Simulation summary

compound	space group	functional	remark	net spin moment [μB per atom]
rhombohedral Ba4Y2Ti4O15	#146	DFT (r2SCAN)	-	0.00
Ti4Fe3Cu	Im-3m	DFT (r2SCAN)	-	0.05
monoclinic Ag3ZrNbS5	#8	r2SCAN+rVV10	-	0.00
orthorhombic Pt2O2(SeO3)	#63	r2SCAN+rVV10	-	0.00
cubic CuVF3	#216	r2SCAN+U	-	0.50
RuB2	Pmmn	DFT (r2SCAN)	-	0.00
monoclinic MoO2	-	DFT (r2SCAN)	-	0.00
tetragonal Th4AuBi2As	#123	r2SCAN+rVV10	-	0.00
orthorhombic ZrMnGe	#62	DFT (r2SCAN)	-	0.00
monoclinic NbMn6Al6Si8	#5	DFT (r2SCAN)	-	0.00
orthorhombic SrHfSe3	#63	r2SCAN+rVV10	-	0.00
monoclinic Ti2SnO4	#4	r2SCAN+U+rVV10	the magnetic order is undecided	0.01
ZnSiP2	P-4m2	DFT (r2SCAN)	-	0.00
Ni3MoO6	C2/m	r2SCAN+U	the magnetic order is undecided	0.10
ThCr2Si2-type BaCo2As2	-	DFT (r2SCAN)	-	0.00
trigonal CdGaAsO	#147	r2SCAN+rVV10	-	0.00
Ag4TeO5	P-1	DFT (r2SCAN)	-	0.00
AuWSe3	C2/m	r2SCAN+rVV10	-	0.00
trigonal NiCoMnMo4B7N7S8Cl6	#147	r2SCAN+rVV10	the magnetic order is undecided	0.00
triclinic ZrAs2O5	#2	r2SCAN+rVV10	-	0.00
Ti3CrGe8	C222	DFT (PBEsol)	the magnetic order is undecided	0.09
rhombohedral Ra2Ni2O5	#155	r2SCAN+U	-	0.00
tetragonal ZrNbFe2Co2AlSn	#115	r2SCAN+rVV10	-	0.00
cubic VW	#227	DFT (r2SCAN)	-	0.00